Computed values

Crystal & Space group & System & expt. & Method & Remark & Theoretical bandgap energy [eV] \\
\hline
orthorhombic CuLaBaS2Se & Cmcm & - & - & DFT-HSE06 & - & 2.2 \\
orthorhombic LiO2Br & Cmcm & - & - & r2SCAN+D3(BJ) & - & 2.0 \\
rhombohedral TcCsF6 & R-3m & - & - & DFT-HSE06 & doubtful: a missing or small moment may come from starting with too little spin, or none & 2.4 \\
trigonal LuNaTe2 & P3m1 & P3m1-ordered, unlike-pair fraction 38% & - & DFT-r2SCAN & - & 0.0 \\
rhombohedral Mg2Pb3Se5 & R-3m & - & - & DFT-r2SCAN & - & 0.6 \\
monoclinic Pt5Pd3Cr2 & Pm & NM calculation & - & DFT-HSE06 & - & 0.0 \\
tetragonal GaInNa2Se4 & I-4 & - & - & WC & - & 1.5 \\
CsCl-type barium sulfide & - & under 3 GPa & BaS (NaCl structure, Fm-3m) at ambient pressure: band gap 3.81 eV (2 K, indirect, X-Gamma) & HLE17 & - & 2.2 \\
rhombohedral CdPbSTe & R3m & - & - & HSEsol & - & 0.5 \\
NiAg2CuSn4 & C2/m & - & - & PBEsol+DMFT & - & 0.0 \\
triclinic C26H26F2N2S3 & P-1 & - & - & DSH & - & 2.3 \\
triclinic PN2Cl5 & P1 & under 1.5 GPa & - & GW (G0W0 from HSE06) & - & 6.5 \\
trigonal Ti2VS2Se4 & P3m1 & - & - & HSE06+D3(BJ) & - & 0.0 \\
triclinic C4H5NO4S & P-1 & - & - & HSE06+D3(BJ) & - & 5.0 \\
monoclinic AsOFCl2 & P2_1/c & - & - & N12-SX & - & 4.8 \\
rhombohedral Ti2Zr2CN3 & R3m & - & - & v2-sregTM & - & 0.0 \\
trigonal AlAsSiS & P3m1 & (0001)-plane biaxial strain: +0.5% & - & LAK & - & 1.8 \\
V2Pt3Zn & P4/mmm & +1.6% biaxial strain in the (110) plane & - & DFT-HSE06 & - & 0.0 \\
cubic Pt3Rh & Pm-3m & - & - & vdW-DF-cx & - & 0.0 \\
trigonal Sn3S4Te2 & P3m1 & at the lattice parameters of Zr3S4Te2 & - & HSE06+D3(BJ) & - & 0.0 \\
monoclinic CdN3 & P2_1/c & under 12 GPa & - & HSE06+D3 & - & 0.9 \\
tetragonal Ni3B2 & P4/mbm & under 6 GPa & - & mBEEF & - & 0.0 \\
V2PtPdGa2 & P-6m2 & - & - & DFT-HSE06 & not the ground state; doubtful & 0.0 \\
rock salt cobalt(II) oxide & - & (110)-plane biaxial strain: +0.8% & - & LAK & not the ground state & 0.0 \\